crystal	symmetry	case	functional	work function [eV]
Rh5Si3	Pbam	(101) surface	PBEsol	4.51